Computed values

[r2SCAN meta-GGA] InO8V3 [P2_1/m]: volume per atom = 13.6 Å3/atom
[HSE06 hybrid DFT] KYHf2Te2O12 [P-3]: calculated smallest direct gap = 5.05 eV
[r2SCAN+rVV10] Cl5RbZr4 [P2_1/m]: magnetization M = 0.00 μB per atom
[RPBE] AsCoFe [P-62m], compare: mixture: V_0 (RPBE) = 12.82 Å3/atom, E_form (GGA-RPBE) = -0.071 eV per atom, RPBE max. site moment = 2.40 Bohr magnetons
[HSE06 (on a learned potential's structures, which DFT didn't relax again where its forces were small, with any size correction from that potential's own relaxations, and in HSE06's lattice)] c-zirconium(IV) nitride, ion: Cu, by: interstitial, directions: 1 (remark: here with no correction for the supercell's size): HSE06-calculated migration energy E_m of Cu_i along the easiest route = 1.65 eV
[r2SCAN meta-GGA] MoO6W [P2_1/c], interstitial Cu atom: effective volume of one added copper atom = -15.8 Å3, ΔM_tot of the cell on adding one Cu atom = 0.00 Bohr magnetons
[r2SCAN meta-GGA] boron subphosphide [R-3m]: formation energy from the elements = -0.33 eV per atom [measured: formation enthalpy = -129.7 kJ/mol (298 K, from white phosphorus; uncertainty up to 25 kcal/mol; assumed Debye temperature used, vapour equilibrium)]
[r2SCAN+D4] Te3S2O15 [P21/m]: calculated density = 4.45 g/cc